Calculated properties

Q: What does r2SCAN+rVV10 give for Ag2Al2Te3S (C2)?
A: The energy separation between the two highest valence bands is 0.18 eV.

Task: estimate the DFT (r2SCAN) result for CaPt4Ga6 (P-6m2).
Answer: width of the energy range where the principal components of Re ε differ in sign 0.00 eV and absorptive part ε2 of the interband dielectric function averaged from 800 to 2500 nm 55

Q: What does DFT (r2SCAN) give for monoclinic platinum tin antimonide Pt9SnSb2 (#10)?
A: The Pt 5d PDOS per atom integrated over occupied states is 9.1, the band center ε_5d − EF of occupied Pt states is -3.56 eV, the Sn 5s PDOS per atom integrated over occupied states is 1.4, the band center ε_5s − EF of occupied Sn states is -8.59 eV, the Sn 5p PDOS per atom integrated over occupied states is 2.5 and the band center ε_5p − EF of occupied Sn states is -5.67 eV.

Task: estimate the r2SCAN+rVV10 result for monoclinic lithium barium lanthanum telluride LiBa2LaTe4 (#10).
Answer: electron effective mass me* along the b direction 0.30 m_0, electron effective mass along [101] 0.31 m_0 and electron effective mass along [10−1] 3.1 m_0

Q: What does r2SCAN+rVV10 give for monoclinic C10H8B2N4F4 (#12)?
A: The m*_DOS (electrons) is 1.7 m_0, the CB effective density of states at 300 K is 5.3e+19 cm^-3, the energy separation between the two lowest conduction bands is 1.77 eV, the hole effective mass mh* is 1.6 m_0, the hole DOS mass mdh is 1.9 m_0 and the effective density of states at the valence band edge at 300 K is 6.4e+19 cm^-3.

Q: What does DFT (r2SCAN) give for tetragonal Np2Pt2In intermetallic (#127)?
A: The DOS at the Fermi level is 0.69 per eV per atom.

Task: estimate the r2SCAN+rVV10 result for triclinic C10H15N5O2 (#2).
Answer: hole effective mass mh* at 12° from [001] 2.7 m_0, hole effective mass at 12° from the normal to the ac plane 3.7 m_0 and m* of holes at 12° from the a-axis 7.5 m_0

Task: estimate the r2SCAN+rVV10 result for C7H15N3O6 (P1).
Answer: mean net atomic charge of C from Bader analysis 0.86 e, mean net atomic charge of H from Bader analysis 0.36 e, mean net atomic charge of O from Bader analysis -1.26 e and mean net atomic charge of N from Bader analysis -1.27 e

Task: estimate the DFT (r2SCAN) result for MgAg5Ga6 (C2/m).
Answer: electric field gradient (EFG) Vzz at magnesium nuclei -1.03 ×10²¹ V/m², electric field gradient asymmetry η at the magnesium nucleus 0.50, size of the Mg NMR quadrupolar coupling CQ 4.97 MHz and highest-frequency Mg NQR line 1.43 MHz

Q: What does DFT (r2SCAN) give for monoclinic AgMg3(CO3)4 (#5)?
A: The spacing between the uppermost valence band and the next one of like spin is 0.02 eV.

Q: What does r2SCAN shifted to the HSE06 gap give for CaFeOS (P63mc)?
A: The zero-frequency electronic refractive index is 2.17, the optical permittivity ε_opt is 4.71, the n(589 nm) is 2.27, the optical birefringence (λ → ∞) is 0.211, the birefringence at a wavelength of 589 nm is 0.278 and the Abbe number is 12.

Q: What does r2SCAN+U give for monoclinic AgV2(PO4)(P2O7) (#15)?
A: The O 2p PDOS per atom integrated over occupied states is 5.0 and the mean energy of the filled oxygen 2p states measured from the valence band edge is -4.76 eV.

Q: What does DFT (r2SCAN) give for orthorhombic Sc5Rh2In4 intermetallic (#55)?
A: The elastic tensor component C44 is 52.6 GPa, the elastic tensor component C55 is 59.5 GPa and the elastic tensor component C66 is 47.6 GPa.

Task: estimate the r2SCAN+rVV10 result for triclinic C13H16N2O6 (#2).
Answer: cell volume per atom 9 Å³ per atom

Task: estimate the DFT (r2SCAN) result for LiPdAl2 (Fm-3m).
Answer: ε′(633 nm) -0.86 and Im(ε) at 633 nm 2.5

Q: What does DFT (r2SCAN) give for monoclinic manganese nickel phosphide Mn3NiP4 (#6)?
A: The elastic tensor component C44 is 107 GPa, the elastic tensor component C55 is 131 GPa, the elastic tensor component C66 is 130 GPa, the elastic tensor component C15 is 9.2 GPa, the elastic tensor component C25 is 0.5 GPa and the elastic tensor component C35 is 3.3 GPa.